gas-phase reaction Rh2Cl2(CO)4 → Rh2Cl2(CO)3 + CO by a collision-limit estimate on ωB97M-V//PBE0-D3(BJ) with Lindemann falloff (remark: not checked against measurements) -> log10 of the upper-bound first-order rate constant (s⁻¹) at 300 °C under 100 Pa of N$_{2}$ 0.6
MoO$_{2}$Cl$_{2}$* → MoOCl$_{2}$* + O* on Mo(110) precovered with 3.6 C$_{2}$H$_{5}$/nm², 1.12 nm² surface supercell by harmonic transition-state theory on RPBE//rev-vdW-DF2 (remark: the layer rearranges into a higher form than its reference, and a lower one may exist; it may split as it lands; may be too fast, as any rise to the separated fragments isn't counted) -> decadic logarithm of the forward rate coefficient in s⁻¹ at 200 °C 12.7, decadic logarithm of the forward rate coefficient in s⁻¹ at 300 °C 12.6, decadic logarithm of the forward rate coefficient in s⁻¹ at 400 °C 12.6
hydroxylated m-HfO$_{2}$(-111) termination (per nm²: 2.3 terminal OH, 2.3 μ-OH, 2.3 H$_{2}$O), N atom (in C12H33HfN4; bonded to H, 2 C and Hf) of reacted Hf(NEtMe)4 (turned into C12H33HfN4 (with H from the slab, on Hf and O)), adsorbate coverage of 0.76 per nm² by r2SCAN on r2SCAN+rVV10 geometries (remark: other products may be lower) -> Q$_{Bader}$ of N (ground state) -1.17 e, final-state partial charge on N from Bader analysis, including the charge of the core hole -1.20 e, core-hole-induced increase in the adsorbate's Bader electron count (overestimates CT) 0.10
carbon substituting for oxygen together with added hydrogen near the amorphous HfO$_{2}$/amorphous InGaZnO$_{4}$ interface, a-InGaZnO$_{4}$ side of interface 2, d = 3.7 Å by hybrid DFT (HSE06) (remark: one site in one model) -> net spin polarization N↑ − N↓ in charge state +3 0.00 μ_B
IrO$_{2}$ (space group P4$_{2}$/mnm), vacancy-assisted yttrium migration, at an Ir lattice site with a paired Ir vacancy, rich limits bounded by the pure elements or by spontaneously forming vacancies, no competing compounds included by DFT (r2SCAN) (remark: this method missed its lab check; a structure wasn't relaxed in its final electronic state; diffusion in real samples may be far faster) -> Q with thermal equilibrium vacancies (Ir-rich limit) 8.15 eV, Q with thermal equilibrium vacancies (O-rich limit) 5.29 eV
the reaction Ni(Cp)* + H* → Ni* + CpH* on Al-terminated NiAl(100) by rev-vdW-DF2 (remark: this method missed its lab check; the saddle is only one stage's, and another may be higher; DFT didn't follow the whole path) -> activation barrier from reactants adsorbed at infinite separation 1.42 eV
ZrC (space group Fm-3m), vacancy-assisted tin migration, on the C sublattice, in a pair with one C vacancy by DFT (r2SCAN) (remark: not checked against measurements) -> binding energy of the solute–vacancy pair (positive values mean binding) 0.18 eV
Si(110) slab with H atoms on the remaining surface sites, band of the antisymmetric Si-Cl stretch of Cl bonded to Si (one mode per cell) at the reacting site after the step SiHCl3(g) → SiHCl2* + Cl* (at two bonded surface atoms (bare Ge and bare Ge)), 1.3 nm² supercell by DFT (PBEsol) (remark: the product may have lower forms) -> mean length of the bonds involved in the stretch 2.057 angstrom
amorphous In-Ga-Zn-O (In:Ga:Zn = 2:1:3), O atom (neighbours Ga at 1.87 Å (which has 4 O), Ga at 1.92 Å (4 O), Zn at 2.00 Å (4 O); 1.8 Å from the defect) at an O vacancy (charge +2; the missing O was bonded to 1 In, 1 Ga and 2 Zn; nearest metals Zn at 2.2 Å, Ga at 2.3 Å, Zn at 2.4 Å, In at 2.6 Å and Zn at 3.4 Å) by HSE06 ΔSCF on r2SCAN geometries (remark: not checked against measurements; a learned potential made the glass; without the cell's charged background, about 0.2 eV higher per unit of positive charge) -> O 1s core-level binding energy shift relative to the O average in the defect-free film 0.47 eV
amorphous In-Ga-Zn oxide (In:Ga:Zn = 1:2:1), O atom (bonded to 1 Ga and 2 Zn; 3.94 Å from the defect) at an O vacancy (charge +2; the missing O was bonded to 1 In, 1 Ga and 1 Zn; nearest metals Zn at 2.5 Å, In at 2.8 Å, Ga at 2.9 Å, Ga at 3.2 Å and Zn at 3.3 Å) by LAK on r2SCAN geometries (remark: such values missed their lab check; a learned potential made the glass) -> ¹⁷O quadrupolar coupling constant C_Q 4.60 MHz
monoclinic (P21/c) ZrO2 with S on 1.56% of the anion sites, stress-free, Zr32O63S cell by DFT (r2SCAN) (remark: not checked against measurements) -> calculated bandgap (counting any defect levels) 3.4 eV
the reaction CH3NCH2* → CH2NCH2* + H* on Pt(111) by harmonic transition-state theory on r2SCAN+rVV10//rev-vdW-DF2 (remark: the same calculation in rev-vdW-DF2 missed its lab check on barriers) -> decadic logarithm of the forward rate coefficient in s⁻¹ at 200 °C 6.3, decadic logarithm of the forward rate coefficient in s⁻¹ at 300 °C 7.5, decadic logarithm of the forward rate coefficient in s⁻¹ at 400 °C 8.4, log10 of the site-normalized backward rate constant in s⁻¹ at unit coverages, 300 °C 5.7, log10 of the reactive sticking probability at 300 °C 0.0
a single Mg adatom on bare TiN(100), unreacted with the surface by r2SCAN+rVV10 (remark: this method missed its lab check) -> adatom binding energy E$_{b}$, free-atom reference (positive = bound) 0.83 eV
zinc blende AlN with Ga on 16.7% of the cation sites and Y on 16.7% of the cation sites, stress-free, one quasi-random Al32Ga8Y8N48 cell by r2SCAN+rVV10 (remark: not checked against measurements) -> energy above the wurtzite phase 52.0 meV per formula unit
MoC (space group P-6m2), vacancy-assisted vanadium migration, on the Mo sublattice, in a pair with one Mo vacancy by DFT (r2SCAN) -> Bader charge of V in the lowest-energy configuration 1.50 e, magnetic moment of V in the lowest-energy state 0 μ_B, defect relaxation volume in the ground state -4.2 Å³, shortest V-C distance in the lowest-energy state 2.14 angstrom
amorphous Ga2O3, Ga atom (bonded to 5 O; 3.57 Å from the defect) at an O vacancy with one H 3.0 Å away (charge -1; as H on metal; the missing O was bonded to 3 Ga; the metals nearest to the vacant site are Ga at 1.5 Å, Ga at 1.8 Å, Ga at 2.3 Å, Ga at 3.2 Å and Ga at 3.5 Å) by DFT (r2SCAN) (remark: such values missed their lab check; a learned potential made the glass; metals trap two of the electrons) -> nuclear quadrupole coupling constant C_Q of ⁷¹Ga -10.5 MHz, η$_{Q}$ 0.81
monoclinic ZrO$_{2}$, hafnium on the zirconium site paired with nitrogen on the oxygen site, charge +2, at a 3-fold site of O, C1 symmetry, local vibrational mode: the only one, mainly a stretch of O-N by DFT (r2SCAN) (remark: its lab check passed, but had no case like this) -> harmonic wavenumber 991 1/cm, harmonic LVM frequency (defect nitrogen as ¹⁵N instead of ¹⁴N) 973 1/cm, harmonic wavenumber after ¹⁶O → ¹⁸O isotopic substitution of one oxygen atom 1.39 Å from the defect's nitrogen 967 1/cm
diamond (C), substitutional silicon impurity paired with a monovacancy, total magnetization (μB): 1 for q = +1, 2 for q = 0 by hybrid DFT (HSE06) (remark: such energies were too low in their lab check) -> classical (Franck-Condon) emission energy for radiative electron capture at charge +1 5.13 eV, vertical excitation energy from the defect level to the CBM, initial charge state 0 5.28 eV, vertical absorption energy for exciting a valence band electron to the defect at charge +1 0.16 eV
ScAl (space group Pm-3m), suspended (111)-oriented film, 1.85 nm in thickness,, 19-atomic-layer slab with two Al-terminated surfaces by PBEsol on rescaled r2SCAN geometries -> g(E$_{F}$), electronic density of states per atom at the Fermi level 0.473 states/(eV atom)
aqueous etching reaction in which HF acts with HCl to split the Si–N bond of Si(NH$_{2}$)(OH)$_{2}$-N(SiH$_{3}$)$_{2}$ (a model cluster for Si3N4), 3 more waters included explicitly, 1 mol dm⁻³ etchant with its components already associated, proceeds associatively by ωB97M-V/C-PCM//B3LYP-D4 (remark: this method missed its lab check; probably overstates the barrier, as another protonated group would leave first; ωB97M-V's Si-N barriers are far below those from measured etch rates) -> overall free-energy barrier ΔG‡ (25 °C, largest climb from the reactants or any earlier minimum) 27.8 kJ mol⁻¹, log₁₀(k$_{TST}$/s⁻¹) per bond (25 °C, [preassociated etchant] = 1 M) 7.9
an intermediate of the gas-phase oxidative addition Ir(acac) + CH4 → IrH(acac)(CH3), singlet, with both the old and the new bonds; acac: acetylacetonate by ωB97M-V//ωB97X-D3(BJ) (remark: not checked against measurements) -> enthalpy relative to the separated reactants at 298 K -76.6 kJ mol⁻¹
hydroxylated (0001) slab of wurtzite ZnO (bridging OH: 5.6 nm⁻²), In atom (bonded to 2 O of the surface) of the adsorbed product of the step O-H* + InCp → O-In* + CpH, adsorbate coverage of 0.92 per nm² by PBEsol ΔSCF on r2SCAN+rVV10 geometries (remark: its lab check passed, but had no case like this; the slab has an unscreened polarization field; the slab's own field lowers the top's lines by roughly 0.2 eV against the substrate's; its calibration, in a metal, may not carry over; the product may have lower forms) -> BE(In 3d5/2) relative to E$_{vac}$ of the surface prior to adsorption (single-line experimental calibration) 447.78 eV
amorphous Si2N2O, reaction Si-O + H2S → Si-SH + H-O of one molecule with one Si-O bond, at one 1.61 Å bond picked as typical, with the attacked Si bonded to 1 O and 3 N, and the leaving O to 2 Si at an angle of 163° to the bond, in the product by r2SCAN+rVV10 (remark: a learned potential made the glass; other bonds change too) -> partial charge of the attacked silicon from Bader analysis 2.97 e, AIM charge on the departing oxygen atom -1.45 e, atoms-in-molecules (AIM) net charge of the molecule's sulfur -0.88 e, Bader charge on the transferred H atom 0.63 e
initially bare monoclinic WO3(001), after replacing 1.8 O per nm² by 2 F each, 1.08 nm² cell by HSE06//r2SCAN+rVV10 -> ΔV$_{vac}$ relative to the unmodified surface, referenced to the bulk-like potential in the slab interior 0.74 eV
(1 1 1)-oriented Ni surface (space group Fm-3m), non-reconstructed by DFT (PBEsol) (remark: not checked against measurements) -> work function Φ 5.2 eV [measured: work function 5.24 eV (single crystal, (111) face, recommended from several methods)]
otherwise Cl-covered Ge(001)-2×1, band of the umbrella of SiH3 bonded to Ge (one mode per cell) at the reacting site after the step SiH4(g) → SiH3* + H* (at the two atoms of one dimer (bare Ge and bare Ge)), 2.6 nm² cell by rev-vdW-DF2 (remark: not checked against measurements; the product may have lower forms) -> IR intensity per cell with the field normal to the surface 74 km/mol
gaseous ScI2, name: scandium diiodide by binary-encounter-Bethe (BEB) theory on Hartree-Fock orbitals with an ωB97M-V threshold (remark: not checked against measurements; its ionization threshold is unsure) -> total electron ionization cross section at 50 eV 14.8 Å², total electron ionization cross section at 70 eV 14.5 Å², total electron ionization cross section at 100 eV 13.2 Å², total electron ionization cross section at 200 eV 9.65 Å², total electron ionization cross section at 500 eV 5.35 Å², total electron ionization cross section at 1000 eV 3.17 Å²
amorphous In-Ga-Zn-O (In:Ga:Zn = 1:4:1), O atom (bonded to 1 In and 2 Ga; 3.15 Å from the defect) at an O vacancy holding two H (charge +2; as one H on metal and a hydroxyl; the missing O was bonded to 2 Ga and 1 Zn; nearest metals Ga at 1.8 Å, Ga at 1.9 Å, Zn at 2.6 Å, Ga at 2.9 Å and Ga at 3.7 Å) by DFT (r2SCAN) (remark: such values missed their lab check; a learned potential made the glass) -> ¹⁷O quadrupolar coupling constant C_Q 4.11 MHz, η$_{Q}$ 0.39
0.25 ML O(hcp)/Ru(0001)-(2×2), C atom (in C13H17HfO; bonded to 3 H and C; 1.7 Å above the adsorbate-free surface's top heavy atom) of reacted Hf(MeCp)2Me(OMe) (split into C13H17HfO (on O) and CH3 (on Ru)), adsorbate coverage of 0.57 per nm² by r2SCAN+rVV10 (remark: other products may be lower) -> smallest bond length d(C–H) 1.09 angstrom, distance from C to its farthest bonded H neighbor 1.12 angstrom, C–C bond length 1.49 angstrom
Tl-doped 3C-SiC (F-43m) with 6.25% of the Si sites substituted (3.0×10²¹ cm⁻³), neutral dopants in a periodic supercell, undoped r2SCAN lattice parameters, without SOC by LAK on r2SCAN geometries (remark: not checked against measurements; its carriers are neither clearly free nor bound; the valence band edge is ill-defined) -> ΔE on doping, lowest split VBM level (minority spin) -0.567 eV, VBM spectral weight in the lowest of its split levels (minority spin) 37 %, energy shift on doping of the second-lowest component of the split valence band maximum in the minority-spin channel 0.411 eV, VBM spectral weight in the second lowest of its split levels (minority spin) 53 %
B-Nb$_{2}$O$_{5}$, cobalt interstitial by r2SCAN with HSE06 band edges (remark: a lower state may be missing) -> zero-phonon line for electron capture in charge state +4 2.98 eV, E$_{rel}$ (e⁻ capture at q = +4) 0.73 eV, average phonon energy ⟨ħω⟩ for electron trapping at a defect of charge +4 66 meV, lower-bound estimate of the Huang–Rhys parameter S for electron trapping in charge state +4 10.9, classical electron capture barrier ΔE$_{b}$ (initial charge +4) 1.75 eV, photoluminescence linewidth at 300 K for recombination of a conduction-band electron with the defect in charge state +4 0.56 eV
elementary step RuO$_{4}$* → RuO$_{3}$* + O* on RuSi(110) (CsCl structure, Ru/Si termination) precovered with 14.4 Si nm⁻², 0.97 nm² surface supercell by r2SCAN+rVV10//rev-vdW-DF2 (remark: the same calculation in rev-vdW-DF2 missed its lab check on clean surfaces' barriers; the surface itself rearranges; the barrier may be far too high, as the top wasn't joined to the reactant; no saddle, as the path falls straight to the products; further bonds break past the saddle) -> apparent barrier along the proposed path, referenced to the gas-phase reactant -8.66 eV